a-Al2O3 (7.2 OH/nm²), reaction [C2H2N3]* + Mo(CO)6 → [C2H2N3]Mo(CO)5* + CO at a full inhibitor layer of 1,2,4-triazole (bound by triazole + OH* → C2H2N3* + H2O; 2.7 per nm²), 1.11 nm² cell; rev-vdW-DF2//r2SCAN+rVV10 (remark: not checked against measurements; one patch of a glass that a learned potential made; the slab has a lower form); reaction energy to the adsorbed products, relative to the separated reactants 0.30 eV; energy of the separated products relative to the separated reactants 0.48 eV
Al–Me-amd bond scission in Al(Me-amd)(CH3)* to Al(CH3)* + Me-amd* on the Al/Rh-terminated RhAl(110) slab, Me-amd: N,N'-dimethylacetamidinate; rev-vdW-DF2 (remark: this method puts whole depositions too far uphill); ΔE of reaction with adsorbates at infinite separation 0.13 eV
AlH2Cl* dissociation to AlH2* + Cl* at the (110) surface of molybdenum; r2SCAN+rVV10//rev-vdW-DF2 (remark: this method puts whole depositions too far uphill); ΔE of reaction with adsorbates at infinite separation -0.20 eV
RhF2* dissociation to RhF* + F* at the (111) surface of rhodium; RPBE//rev-vdW-DF2 (remark: this method puts whole depositions too far uphill); ΔE of reaction with adsorbates at infinite separation 0.10 eV
CH3C(O)N* dissociation to CH3CN* + O* at the (111) surface of copper; optB88-vdW//rev-vdW-DF2 (remark: not checked against measurements); ΔE of reaction with adsorbates at infinite separation 0.81 eV
the reaction Ir(EtCp)(chd)* → Ir(cyclo[CH2CHCHCHCHCH])(EtCp)* + H* on Ir(111), chd: 1,3-cyclohexadiene; optB88-vdW//rev-vdW-DF2 (remark: this method puts whole depositions too far uphill); ΔE of reaction with adsorbates at infinite separation -2.51 eV
otherwise H-passivated 4H-SiC(000-1), reaction SiCl2(g) → SiCl2* (addition to dangling bonds; one Si atom bonds to the bare site) at a bare C atom, a neighbouring C bears H, 0.98 nm² cell; ωB97M-V//r2SCAN+rVV10 with a CCSD(T) cluster correction (remark: not checked against measurements); reaction energy ΔE, separated reactants → product -2.60 eV
CHCHCHCHC(ads) → CCHCHCHC(ads) + H(ads) on NiSi(010) (Ni/Si termination, b < a < c); RPBE//rev-vdW-DF2 (remark: not checked against measurements; the surface itself rearranges); ΔE of reaction with adsorbates at infinite separation 0.84 eV
surface reaction cyclo[C(CHCH)CHCHCHCH](ads) → cyclo[C(CHC)CHCHCHCH](ads) + H(ads) on Ru(0001); r2SCAN+rVV10//rev-vdW-DF2 (remark: not checked against measurements); ΔE of reaction with adsorbates at infinite separation -0.29 eV
amorphous Si2N2O functionalized with NH2 at 1.7/nm², OH at 3.4/nm² and NH at 3.4/nm², reaction O-H* + HfCl4 → O-HfCl3* + HCl, 1.18 nm² cell; r2SCAN+rVV10 (remark: not checked against measurements; its edge-sharing tetrahedra may be unusually reactive; one patch of a glass that a learned potential made; the slab has a lower form); energy of the separated products relative to the separated reactants -0.35 eV
amorphous Si40O70 cell representing SiOₓ at x = 1.75, reaction Si-O + NH3 → Si-NH2 + H-O of one molecule with one Si-O bond, at one 1.63 Å bond picked as typical, with the attacked Si bonded to 3 O and 1 Si, and the leaving O to 2 Si at an angle of 144° to the bond; r2SCAN on r2SCAN+rVV10 geometries (remark: the same calculation in r2SCAN+rVV10 missed its lab check on reaction energies; the glass is a bond-switching model; other bonds change too); energy of reaction from the separated gas molecule and glass, negative when energetically favored 1.43 eV
Al2SiO5 in the amorphous state, reaction Si-O + H2O → Si-OH + H-O of one molecule with one Si-O bond, lowest found in a search over such bonds; r2SCAN+rVV10 (remark: this method missed its lab check on reaction energies; a learned potential made the glass; the search is unsure in glasses with a metal); energy of reaction from the separated gas molecule and glass, negative when energetically favored -1.08 eV